r2SCAN+rVV10 predicts that Ni2Cr2Se5 [C2/m] has a calculated band gap of 0.20 eV.

r2SCAN+rVV10 gives Mg3(BO3)(OH)3 [P-6m2] a calculated band gap of 3.29 eV.

DFT-r2SCAN gives tetragonal Mg3Sr2S5 [I4/mmm] a calculated band gap of 2.46 eV.

DFT-r2SCAN gives CoPd5Pb2Bi2Se4 [P1] a calculated band gap of 0.00 eV.

rev-vdW-DF2 gives trigonal TiNF [P3m1] a calculated band gap of 2.88 eV.

DFT-HSE06 predicts that rhombohedral RbSbO3 [R-3] has a calculated band gap of 4.48 eV.

HSE06+D3 predicts that orthorhombic Sn2Cu3O5 [Cmc21] has a calculated band gap of 0.00 eV.

DFT-HSE06 gives tetragonal Be4P2Te [I-4m2] a calculated band gap of 1.40 eV.

DFT-r2SCAN predicts that monoclinic NbLa2O5 [C2/m] has a calculated band gap of 0.68 eV.

DFT-r2SCAN gives Sr7Ti2Ta4O21 [R32] (no spin) a calculated band gap of 2.86 eV.

r2SCAN+rVV10 gives AlPO4 [I-4] a calculated band gap of 6.32 eV. Measurements on AlPO4 (phase not stated) find an optical gap of 8.1 eV.

DFT-HSE06 predicts that CdMoN2 [P63/mmc] has a calculated band gap of 0.00 eV.

DFT-r2SCAN predicts that monoclinic ZrBa3O5 [C2/c] has a calculated band gap of 3.99 eV.

DFT-HSE06 predicts that hexagonal Mg2FeO5H2 [P63/mmc] has a calculated band gap of 2.31 eV.

DFT-HSE06 predicts that trigonal Cu2MgCaAs2 [P-3m1] has a calculated band gap of 0.32 eV.

DFT-r2SCAN predicts that tetragonal Ti2Fe3N3 [I4/mmm] has a calculated band gap of 0.00 eV.

r2SCAN+rVV10 gives rhombohedral Sn2ZnSb2 [R-3m] a calculated band gap of 0.00 eV.

DFT-r2SCAN predicts that Y4GaN5 [Pmn21] has a calculated band gap of 0.66 eV.

G0W0 with spin-orbit coupling predicts that monoclinic Bi3SbTe6 [P21/m] has a calculated band gap of 0.61 eV.

r2SCAN+rVV10 predicts that Bi2Sb2PoTe2 [R-3m] has a calculated band gap of 0.00 eV.

DFT-r2SCAN gives tetragonal AlNaH4 [I41/a] a calculated band gap of 5.21 eV.

HSE06 with spin-orbit coupling gives monoclinic NbKAs2 [C2/c] a calculated band gap of 0.40 eV.

r2SCAN+rVV10 gives Co2BPSe6 [P42nm] a calculated band gap of 0.61 eV.

DFT-r2SCAN gives monoclinic Au3HSe2O8 [C2/m] a calculated band gap of 1.25 eV.